{"formula": "Sn₂PtPd", "sg": "Pmn2₁", "case": "+3% shear strain between [010] and [100]", "xc": "PET-OMat-S (machine-learned potential)", "energy relative to the unstrained structure [meV per atom]": 3.581, "shear stress component [GPa]": 1.917}
{"formula": "OsK₂Cl₅Br", "sg": "I4mm", "case": "-3% biaxial strain in the (001) plane", "xc": "DFT-PBE", "magnetic moment [Bohr magnetons per atom]": 0.22}
{"formula": "BiY₃O₄Se₂", "sg": "Amm2", "case": "-0.5% biaxial strain in the (010) plane", "xc": "r²SCAN+rVV10", "mean atomic volume [A^3/atom]": 17.5}
{"formula": "MoTi₂N₃", "sg": "Immm", "case": "at 12 GPa", "xc": "DFT-PBE", "mean atomic volume [A^3/atom]": 9.4}